First-principles data

H⁻ production by DEA to gas-phase PbH₂ with PbH as the neutral fragment | r2SCAN-D4//ωB97X-D3(BJ) (remark: not checked against measurements) | thermochemical threshold Eth(0 K) 1.44 eV
(101)-oriented α-cristobalite SiO₂ with surface Si–H species at an areal density of 4.9 nm⁻², HfCl4 adsorbed, lateral cell area: 1.63 nm² | rev-vdW-DF2//r2SCAN+rVV10 (remark: not checked against measurements) | molecular ΔE_ads (negative for binding) -0.33 eV
(111) facet of monoclinic HfO₂ (space group P21/c), with water at a chemical potential of -1.5 eV from a free molecule's energy at 0 K, lowest termination found | r2SCAN+rVV10 (remark: not checked against measurements) | water coverage 4.1 H2O per nm²
InGaZnO₄ in the amorphous state, O atom (bonded to 1 In and 2 Ga; 2.64 Å from the defect) at interstitial H (charge -1; as H on metal; nearest metals Zn at 1.6 Å, Zn at 1.7 Å, Ga at 2.5 Å, Ga at 2.8 Å and In at 3.5 Å) | r2SCAN meta-GGA (remark: not checked against measurements; a learned potential made the glass; usually not the lowest form at this charge; includes a lasting rearrangement of the glass; without the cell's charged background, about 0.2 eV higher per unit of positive charge; with the core hole its sign may differ) | initial-state oxygen 1s core-electron binding energy minus its mean value in the film without defects 0.26 eV | initial-state O 1s core-level binding energy shift relative to the same atom in the defect-free structure -0.07 eV